Measurements on unstrained PtCo (tetragonal, P4/mmm) find a saturation moment per atom of 1.18 μB. According to PBEsol, PtCo (R-3m) (on the lattice of PtRu) has a net magnetization of 1.10 μB/atom.

When unstrained CoFe (Pm-3m) is measured, the saturation moment per atom is 2.4 μB (nearly complete atomic order). At the r2SCAN level, B2 CoFe (Pm-3m) (+3% biaxial strain in the (110) plane) shows a net magnetization of 2.43 μB/atom.

At the HSE06 level, As2F2FeO8V (P-1) shows a net magnetization of 0.36 μB/atom.

At the HSE06 level, MnPd9V2 (P4/mmm) shows a net magnetization of 0.71 μB/atom.

Experimentally, LaFeO3 (orthorhombic perovskite, Pnma) has a saturation moment per atom of 0.0088 μB (single crystal, in a saturating field, weak ferromagnetic moment of canted antiferromagnet). At the HSE06 level, lanthanum iron oxide (R-3c) (spins up-up-down-down) shows a net magnetization of 0.00 μB/atom.

According to PBEsol, Mn2Fe3Co2 (Cm) (+3.6% shear strain between [010] and [001]) has a net magnetization of 1.69 μB/atom.

According to PBEsol, IrNiPd4 (Amm2) (-0.75% biaxial strain in the (001) plane) has a net magnetization of 0.33 μB/atom.

At the HSE06 level, Eu4OSb2 (I4/mmm) shows a net magnetization of 4.00 μB/atom.

According to HSE06, Ba2HO3V (Immm) (at 3 GPa) has a net magnetization of 0.00 μB/atom.

According to r2SCAN+rVV10, Mo2S3Te5V2 (P3m1) has a net magnetization of 0.17 μB/atom.

According to PBEsol, AgFePd2 (P4/mmm) has a net magnetization of 0.88 μB/atom.

At the r2SCAN level, NdPd2Sn2 (I4/mmm) (-3% uniaxial strain along [100], other dimensions held) (remark: doubtful: the cells may be in different spin or electronic states, so their differences needn't come from the stated change) shows a net magnetization of 0.72 μB/atom.